Calculated properties

LiPbCl3 (space group R3c) | r²SCAN+rVV10 | density ρ 4.49 g cm⁻³ | formation energy ΔEcp relative to the most competing phases 36 meV/atom | atomization energy per atom 3.42 eV/atom
Cs2VP4O13 (space group I4mm) | r²SCAN+U | density ρ 3.07 g cm⁻³ | formation energy ΔEcp relative to the most competing phases 28 meV/atom
CsLiLa2S4 (space group Cmcm) | r²SCAN+rVV10 | density ρ 4.07 g cm⁻³ | formation energy ΔEcp relative to the most competing phases -5 meV/atom | atomization energy per atom 5.08 eV/atom
Hf2NbIn (space group P4/mmm) | r2SCAN | density ρ 11.22 g cm⁻³ | formation energy ΔEcp relative to the most competing phases -5 meV/atom | atomization energy per atom 5.57 eV/atom | DOS at the Fermi level 0.83 per eV per atom
Na2MoO4 (space group Fd-3m) | r2SCAN | density ρ 3.67 g cm⁻³ | formation energy ΔEcp relative to the most competing phases -103 meV/atom | atomization energy per atom 4.97 eV/atom; vs experimental value: density 3.6 g/cm³ (cubic, H1_1 type)
Ca4NH5 (space group R-3m) | r²SCAN+rVV10 | density ρ 2.28 g cm⁻³ | formation energy ΔEcp relative to the most competing phases 53 meV/atom | atomization energy per atom 3.29 eV/atom
MgSnN2 (space group I-42d) | r2SCAN | density ρ 5.10 g cm⁻³ | atomization energy per atom 4.10 eV/atom
VReOF5·4H2O (space group P2_1) | r²SCAN+U+rVV10 | density ρ 3.90 g cm⁻³ | formation energy ΔEcp relative to the most competing phases 55 meV/atom
Y3Zr2N4 (space group P-3m1) | r2SCAN | density ρ 6.13 g cm⁻³ | formation energy ΔEcp relative to the most competing phases 45 meV/atom | atomization energy per atom 6.49 eV/atom | DOS at the Fermi level 0.22 per eV per atom
CsPOS2 (space group Immm) | r²SCAN+rVV10 | density ρ 2.84 g cm⁻³ | formation energy ΔEcp relative to the most competing phases 42 meV/atom | atomization energy per atom 4.02 eV/atom
TbYAl (space group Pnma), no spin | r2SCAN | density ρ 5.71 g cm⁻³ | DOS at the Fermi level 0.777 per eV per atom
CuHg2GaS4 (space group I-4) | r2SCAN | density ρ 6.27 g cm⁻³ | formation energy ΔEcp relative to the most competing phases 18 meV/atom | atomization energy per atom 2.88 eV/atom
Ca2SnGe2 (space group P4/mbm) | r²SCAN+rVV10 | density ρ 4.73 g cm⁻³ | formation energy ΔEcp relative to the most competing phases 7 meV/atom | atomization energy per atom 3.85 eV/atom | DOS at the Fermi level 0.38 per eV per atom
NbGaGe (space group Fdd2) | r2SCAN | density ρ 8.00 g cm⁻³ | formation energy ΔEcp relative to the most competing phases 26 meV/atom | atomization energy per atom 4.71 eV/atom | DOS at the Fermi level 0.30 per eV per atom
VMnGa5 (space group Cmmm) | r2SCAN | density ρ 7.19 g cm⁻³ | formation energy ΔEcp relative to the most competing phases 27 meV/atom | atomization energy per atom 3.37 eV/atom | DOS at the Fermi level 0.25 per eV per atom
Zr3Zn (space group Pm-3m) | r2SCAN | density ρ 6.87 g cm⁻³ | formation energy ΔEcp relative to the most competing phases 35 meV/atom | atomization energy per atom 4.76 eV/atom | DOS at the Fermi level 0.72 per eV per atom
O3-NaScO2 (space group R-3m) | r2SCAN | density ρ 3.58 g cm⁻³ | formation energy ΔEcp relative to the most competing phases -196 meV/atom | atomization energy per atom 5.81 eV/atom
Sc3Ga (space group P6_3/mmc) | r2SCAN | density ρ 4.03 g cm⁻³ | formation energy ΔEcp relative to the most competing phases 27 meV/atom | atomization energy per atom 4.11 eV/atom | DOS at the Fermi level 0.72 per eV per atom
Sc3AlC2 (space group P6_3/mmc) | r2SCAN | density ρ 3.14 g cm⁻³ | formation energy ΔEcp relative to the most competing phases 178 meV/atom | atomization energy per atom 5.63 eV/atom | DOS at the Fermi level 0.44 per eV per atom
LiAg3O2 (space group Ibam) | r2SCAN | density ρ 7.18 g cm⁻³ | formation energy ΔEcp relative to the most competing phases -26 meV/atom | atomization energy per atom 3.31 eV/atom; vs experimental value: density 7.04 g/cm³
zinc-blende AlN | r²SCAN+rVV10 | density ρ 3.27 g cm⁻³ | formation energy ΔEcp relative to the most competing phases 25 meV/atom | atomization energy per atom 5.92 eV/atom; vs experimental value: AlN (P63mc): cohesive energy 5.76 eV per atom (heats of formation); AlN (wurtzite, P63mc): density 3.26 g/cm³ (300 K)
Y3Cu (space group Pnma) | r2SCAN | density ρ 4.96 g cm⁻³ | formation energy ΔEcp relative to the most competing phases 12 meV/atom | atomization energy per atom 4.17 eV/atom | DOS at the Fermi level 1.04 per eV per atom
NaYMnWO6 (space group P2_1) | r²SCAN+U | density ρ 6.24 g cm⁻³
ErCoB (space group P4/nmm) | r2SCAN | density ρ 8.65 g cm⁻³ | formation energy ΔEcp relative to the most competing phases -9 meV/atom | DOS at the Fermi level 0.39 per eV per atom